Formula & Symmetry & Case & Theory & Remark & Surface energy σ [J/m^2] \\
\hline
Hf2 N1 P1 & R$\bar{3}$m, No. 166 & (11$\bar{2}$0)-oriented surface, 5.1 Å thick film & DFT-PBE & - & 1.63 \\
TiAl2 & Cmmm & (100) surface, 9.8 Å film & RPBE & doubtful: it includes the strain energy of another functional's geometry & 1.61 \\
OsSbSe & P21/c & (001) surface, 11.8 Å film & PET-OMat-S (machine-learned potential) & - & 1.09 \\
Cd1 Ga2 Pd1 Sr1 & P4/nmm, No. 129 & (100)-oriented surface, 8.8 Å thick film & DFT-PBEsol & - & 0.98 \\
Ag2 Ni3 Sn2 & Cm, No. 8 & (010)-oriented surface, 10.0 Å thick film & DFT (LDA) & doubtful: it includes the strain energy of another functional's geometry & 1.35 \\
Al1 In1 N2 & P3m1, No. 156 & (11$\bar{2}$0)-oriented surface, 6.6 Å thick film & DFT-PBE & doubtful: it includes the strain energy of another functional's geometry & 1.29 \\
GaAl2N3 & P-3m1 & (11-20) surface, 4.4 Å film & PBEsol+D3 & doubtful: it includes the strain energy of another functional's geometry & 3.52 \\
C1 Hf2 Si1 & Pmn2$_{1}$, No. 31 & (100)-oriented surface, 9.6 Å thick film & DFT-PBE & doubtful: it includes the strain energy of another functional's geometry & 1.94 \\
WC-type NbN & - & (11$\bar{2}$0)-oriented surface, 4.4 Å thick film & DFT-PBE & - & 2.88 \\
Si4 Ti1 Zr1 & Amm2, No. 38 & (010)-oriented surface, 7.2 Å thick film & DFT-PBEsol & - & 2.14 \\
As2 Cs1 Te7 V1 & C2, No. 5 & (100)-oriented surface, 5.3 Å thick film & DFT-PBE & - & 0.16 \\
S1 Sn1 & Pnma, No. 62 & (010)-oriented surface, 4.0 Å thick film & DFT-PBEsol & - & 0.34 \\